First-principles data

InCuHfSe<sub>3</sub> [#11] by r²SCAN → direction-averaged hole mass m<sub>h</sub> (harmonic mean) 0.377 m_0
MgTiPt<sub>6</sub> [#123], Nb atom occupying a Ti lattice site, site fraction 1/4 by r²SCAN → substitution energy E<sub>sub</sub> 0.68 eV
ZrNi2Ge3 [I4/mmm], (001) surface, 11.9 Å film by PBEsol → surface energy σ 1.33 J/m^2
MgZr<sub>3</sub>Co<sub>2</sub> [#123], (101) facet, 11.8-Å-thick slab by HSE06 (remark: doubtful: it includes the strain energy of another functional's geometry) → surface energy σ 1.96 J/m^2
Sc<sub>6</sub>Au<sub>5</sub>Ag [#65], (010) facet, 21.5-Å-thick slab by PBEsol → surface energy σ 1.25 J/m^2
PbZnTe<sub>2</sub> [#156], 2D sheet, thickness 1 layer by r²SCAN (remark: doubtful) → conduction band minimum below the vacuum level 4.13 eV
Zr4ZnO2 [P21/m], neutral Zn interstitial, 28-atom cell, from the pure elements by r²SCAN → defect formation energy 3.79 eV
AgNCO [#148] by DD-RSH-CAM → theoretical largest spacing between adjacent energy levels near the Fermi level 6.098 eV, theoretical E<sub>LUMO</sub> − E<sub>HOMO</sub> 6.098 eV
RhGa<sub>3</sub> [#136] by PBEsol → N(E) within ~0.4 eV of E<sub>F</sub> 0.257 states/eV per atom
indium monophosphide (InP), slab model of the (110) surface, thickness ≈ 10 Å, As substituted for the outermost P by PBEsol → average nearest-neighbor distance ⟨d<sub>NN</sub>⟩ 2.540 Å, thickness between the outermost atoms 9.028 Å, distance from a substituted site to the nearest host atom in the film 2.582 Å
CsHg2TlTe4 [I222] by PBEsol (remark: doubtful: two programs disagree under PBEsol) → optical extinction coefficient at a wavelength of 589 nm 1.233
Sc<sub>2</sub>Ir<sub>3</sub>Sn<sub>2</sub> [#160], neutral Sn-on-Ir antisite (site 2 of 3), calculated in a cell of 28 atoms by r²SCAN → average nearest-neighbor outward relaxation at the defect site 0.091 Å, max. displacement of host atoms 0.162 Å